Task: estimate the r2SCAN+rVV10//rev-vdW-DF2 result for the bond scission of adsorbed AlCl₂ that gives AlCl* and Cl* on rhodium (100) (remark: this method puts whole depositions too far uphill).
Answer: reaction energy E_rxn, non-interacting separate adsorbates -0.76 eV

Task: estimate the r2SCAN meta-GGA result for substitutional carbon (C_O) near the interface in an amorphous HfO₂-on-InGa₃Zn₂O₈ stack, both layers amorphous (0.1 angstroms inside the HfO₂ (amorphous) from interface 1) (remark: one site in one model; one charge is only metastable; includes a wider rearrangement of the stack; the same calculation in HSE06 missed its lab check).
Answer: defect level (+6/+4) above E_V of a-InGa₃Zn₂O₈ 2.46 eV, defect level (+1/0) above E_V of a-InGa₃Zn₂O₈ 2.81 eV and defect level (0/-1) above E_V of a-InGa₃Zn₂O₈ 3.02 eV

Task: estimate the r2SCAN meta-GGA result for a Pdᵢ center in MgO (at the energy minimum of the migration path) (remark: not checked against measurements).
Answer: relaxation volume of the defect with charge 0 32.7 Å³

Q: What does HSE06-D3(BJ)//r2SCAN+rVV10 give for the reaction N-H* + In(acac)3 → N-In(acac)2* + Hacac (first ligand exchange) on β-phase Si₃N₄(0001) at coverages of 6.0 NH₂ nm⁻² and 6.0 NH nm⁻² (cell area 1.50 nm²)?
A: The calculated pre-reaction bandgap of the thin slab with surface states included is 4.14 eV, the ε_HOMO of the starting slab relative to the vacuum level is -4.87 eV, the slab LUMO energy relative to vacuum before the reaction step is -0.73 eV, the calculated final-state band gap E_g of the thin slab (with surface states, without any gas-phase product) is 2.85 eV, the slab HOMO energy vs. vacuum after reaction (any gas-phase product removed) is -4.41 eV and the E_LUMO − E_vac of the slab after reaction, with any gaseous byproduct removed is -1.56 eV.

Task: estimate the r2SCAN+rVV10 result for the reaction N-H* + SiH3(NiPr2) → N-SiH3* + HNiPr2 (first ligand exchange) on (NH₂ + H)/Si(100)-(2×1) at one pair per dimer with all NH₂ along the same edge of the row (cell area 1.18 nm²) (remark: this method missed its lab check on barriers).
Answer: activation energy from the adsorbed state 0.81 eV, transition state energy E_TS referenced to the non-interacting reactants 0.36 eV, E_a,rev (from adsorbed products) 1.22 eV and overall ΔE‡ including the desorption step (greatest rise from any state to any that follows it) 0.81 eV

Task: estimate the optB88-vdW//rev-vdW-DF2 result for the reaction H2* → 2 H* on Si-terminated tetragonal WSi2(112) precovered with 12.1 Si per nm² (1.24 nm² cell) (remark: not checked against measurements; the surface itself rearranges).
Answer: reaction energy E_rxn, non-interacting separate adsorbates -0.48 eV

Task: estimate the DD-PBE0 on HSE06 geometries result for the Ta_Hf–Ca_Hf pair in baddeleyite-type HfO₂ (charge 0, spin 1/2, about C1 symmetry, nucleus: Hf with 7 O at 2.03 to 2.23 Å, 3.2 Å from the atom with the most spin) (remark: this charge is never the stable one; the isotropic part lacks core polarization).
Answer: isotropic hyperfine coupling constant of ¹⁷⁷Hf -5.99 MHz and dipolar ¹⁷⁷Hf hyperfine coupling constant T (A∥ = a_iso + 2T) -0.24 MHz

Q: What does LAK on r2SCAN geometries give for an O atom (bonded to 2 In and 2 Zn at 2.00 to 2.34 Å) in amorphous In-Ga-Zn oxide (In:Ga:Zn = 1:1:4) (defect-free, quenched sample 5) (remark: such values missed their lab check; a learned potential made the glass)?
A: The C_Q(¹⁷O) is -1.07 MHz.

Task: estimate the DFT-LDA result for Cd-alloyed BaZrO₃ perovskite with 1 Cd on the Ba sublattice per 8 formula units (relaxed to zero stress, space group Pm, pseudocubic lattice a ≤ b ≤ c) (remark: not checked against measurements).
Answer: lattice parameter a 4.122 Å, b-axis length 4.136 Å, length of lattice vector c 4.137 Å, formula unit volume V_fu 70.52 Å³, average cation–anion–cation bond angle between linked octahedra 164.7 degrees and greatest deviation of any interaxial angle from 90° 0.3 degrees

Q: What does B3LYP-D4/C-PCM give for the second transition state for Si–N bond cleavage in SiF₃-N(CH₃)₂ (SiCN cluster model) by H₃PO₄ in aqueous solution (3 further explicit waters, etchant at 1 mol/L, associative path; at this point: Si-O forms)?
A: The Si–N distance to the leaving group is 1.953 Å, the magnitude of the imaginary vibrational frequency is 70 1/cm, the forming Si–O bond distance is 3.009 Å and the ∠(incoming group···central atom–leaving group) is 95 degrees.

Q: What does r2SCAN meta-GGA give for In at the Cu(111)/N-terminated wurtzite AlN(0001̄) coincidence interface (most favorable segregation site, 1 solute per 0.72 nm², supercell with 13:9 surface cells, rotation angle 13.9°, in-plane strains in AlN of -2.2% and -2.2%) (remark: an idealized interface, with no sites tried inside the AlN)?
A: The shortest In-N distance from the solute is 2.07 Å, the shortest In-Cu distance from the solute is 2.48 Å, the net Bader charge of the In solute is 0.82 e, the Hirshfeld magnetic moment of the indium solute is 0.00 μ_B and the Voronoi volume of the In solute is 15.8 Å³.

Q: What does r2SCAN-D4/SMD//B3LYP-D4 give for the corner-site Si(OH)-Si bond of a Si10 cluster model of H-terminated Si(111), oxidized in water by a H₂O₂ + NH₃ mixture (3 extra explicit water molecules, etchant 1 M with components pre-complexed, non-lowest alternative, multi-step oxidation) (remark: this method missed its lab check)?
A: The activation free energy at 25 °C (largest rise from the reactants or any earlier minimum) is 39.9 kJ/mol.

Q: What does r2SCAN on HSE06 geometries give for the V_O–Hf_Y pair in cubic O₃Y₂ (Ia3̄) (net charge 0, electron spin 1/2, host Y site with 6 bonds to O averaging 2.28 Å, symmetry close to C1)?
A: The total spin population on the Hf atoms is 0.06 electrons, the total spin population on the O atoms is 0.35 electrons and the total spin population on the Y atoms is 0.59 electrons.

Q: What does RPBE on r2SCAN geometries give for vacancy-mediated migration of titanium in Al₃Ni₂ (P3̄m1) (substituting for Ni, as a complex with a vacant Ni site) (remark: the same calculation in r2SCAN missed its lab check; an upper bound)?
A: The E_a for diffusion at constant c_v is 0.98 eV.

Q: What does harmonic transition-state theory on r2SCAN+rVV10//rev-vdW-DF2 give for Cl transfer to the surface (MoO₂Cl₂* → MoO₂Cl* + Cl*) on the Si-terminated (112) slab of tetragonal MoSi₂ with a preadsorbed H layer of 7.3 atoms nm⁻² (supercell area of 1.24 nm²) (remark: the same calculation in rev-vdW-DF2 missed its lab check on clean surfaces' barriers; the surface itself rearranges; the layer rearranges into a higher form than its reference, and a lower one may exist; may be too fast, as any rise to the separated fragments isn't counted)?
A: The log10 γ (reaction probability per gas-phase collision with the surface, no blocking by the layer, 300 °C) is 0.0.

Q: What does r2SCAN molecular dynamics give for the recoil ejection of Nb from the surface of pristine Nb(100) (0.87 nm² cell at 0 K, one run after an energy transfer of 7.7 eV knocks the outermost Nb outward along the normal, initially 9 Nb–Nb bonds to the surface)?
A: The mag. moment on the Nb (atomic spheres, 142.44 fs) is 3.36 μ_B, the mag. moment on the Nb (atomic spheres, 178.44 fs) is 3.40 μ_B and the mag. moment on the Nb (atomic spheres, 226.44 fs) is 3.42 μ_B.

Task: estimate the G0W0@ωB97X-D3(BJ)//ωB97X-D3(BJ) result for gaseous TaMe5 (name: pentamethyltantalum) (remark: not checked against measurements).
Answer: ionisation energy of occupied level 1, counted from the highest, degenerate levels grouped 9.2 eV, ionisation energy of occupied level 2, counted from the highest, degenerate levels grouped 10.2 eV, ionisation energy of occupied level 3, counted from the highest, degenerate levels grouped 10.4 eV, ionisation energy of occupied level 4, counted from the highest, degenerate levels grouped 11.6 eV, ionisation energy of occupied level 5, counted from the highest, degenerate levels grouped 12.5 eV and ionisation energy of occupied level 6, counted from the highest, degenerate levels grouped 13.1 eV

Q: What does harmonic transition-state theory on optB88-vdW//rev-vdW-DF2 give for the reaction HCOOH* → HCOO* + H* on Mo(321) precovered with 1.2 C6H6 per nm² (1.67 nm² cell) (remark: the same calculation in rev-vdW-DF2 missed its lab check on clean surfaces' barriers)?
A: The 200 °C forward rate constant, log10(k/s⁻¹) is 8.6, the 300 °C forward rate constant, log10(k/s⁻¹) is 9.3, the 400 °C forward rate constant, log10(k/s⁻¹) is 9.8 and the log10(k_rev/s⁻¹) at 300 °C, per site at unit coverages is -5.2.

Task: estimate the r2SCAN with half a core hole result for an O atom (neighbours Zn at 1.92 Å (which has 4 O), In at 2.12 Å (5 O), In at 2.20 Å (6 O)) in amorphous In-Zn mixed oxide with a molar In-to-Zn ratio of 5:1 (quenched structure 3, no defects, broadening of 1 eV, energy axis shifted so the ZnO peak matches experiment) (remark: such values missed their lab check; a learned potential made the glass).
Answer: photon energy at which the O K-edge absorption cross section first reaches 0.25 Mb 530.71 eV, center of gravity of the O K-edge absorption from 528 to 548 eV 538.58 eV, O K-edge NEXAFS peak position (1st of 2) 532.7 eV and O K-edge photoabsorption peak location (no. 2 of 2) 535.8 eV

Task: estimate the r2SCAN+rVV10 result for the reaction O-H* + InEt3 → O-InEt2* + C2H6 (first ligand exchange) on α-cristobalite SiO2(101) with 4.9 single silanols per nm² (1.63 nm² cell) (remark: this method missed its lab check on barriers).
Answer: activation energy from the adsorbed state 0.51 eV, transition state energy E_TS referenced to the non-interacting reactants -0.53 eV, E_a,rev (from adsorbed products) 1.88 eV and overall ΔE‡ including the desorption step (greatest rise from any state to any that follows it) 0.51 eV

Q: What does HISS + transition-state theory with a kT/h prefactor give for vacant N site near the boundary between HfO₂ and GaN(0001) (1.5 Å into the GaN from interface 1, the Ga face, (0001), of GaN against HfO2, total charge +2, reaction: H in the N vacancy → the vacancy + H on a nearby anion) (remark: one path at one site in one model; an end point may not be fully relaxed; the products have a lower arrangement; not checked against measurements)?
A: The zero-point-corrected log10 of the reverse reaction rate in s⁻¹ at 125 °C is 2.1 and the zero-point-corrected log10 of the reverse reaction rate in s⁻¹ at 400 °C is 6.8.

Q: What does r2SCAN meta-GGA give for an O atom (bonded to 1 Ga and 2 Zn; 2.93 Å from the defect) at an O vacancy with one H 2.2 Å away (charge -1; as H on metal; the missing O was bonded to 1 Ga and 2 Zn; the metals nearest to the vacant site are In at 1.6 Å, In at 1.8 Å, Ga at 2.5 Å, Zn at 2.6 Å and Zn at 3.2 Å) in amorphous In-Ga-Zn oxide (In:Ga:Zn = 2:1:3) (remark: not checked against measurements; a learned potential made the glass; the structure isn't a minimum in HSE06; metals trap two of the electrons, and in HSE06 such forms are almost never as stable as charge +1; includes a lasting rearrangement of the glass; without the cell's charged background, about 0.2 eV higher per unit of positive charge; with the core hole its sign may differ)?
A: The O 1s BE shift (initial state only) vs. mean O BE of the defect-free film is 0.02 eV and the ΔE_B(O 1s, initial state) with respect to the same site in the defect-free cell is -0.04 eV.

Q: What does r2SCAN+rVV10 give for a surface Ge atom (bonded to 3 Si, and to Al of the adsorbate; 0.4 Å below the adsorbate-free surface's top heavy atom) beside intact adsorbed AlCl3 on clean Si₀.₅Ge₀.₅(100)-p(2×2) with buckled dimers (adsorbed at a surface density of 0.82 × 10¹⁴ per cm²) (remark: one random arrangement of the alloy)?
A: The distance from Ge to its nearest bonded Si neighbour is 2.41 Å, the longest Ge–Si bond length is 2.43 Å and the germanium–aluminum bond distance to the adsorbate is 2.47 Å.

Q: What does HSE06 hybrid DFT give for the V_In–Ga_In pair in bixbyite In₂O₃ (at In sites with 6 O neighbors (average 2.19 Å) and 6 O neighbors (average 2.19 Å), spin moment 3 μB in the +2 charge state and 2 μB in the +1 charge state) (remark: the same atoms are lower as another defect; such energies were too low in their lab check)?
A: The E_em^vert (e⁻ capture, initial q = +2) is 0.96 eV.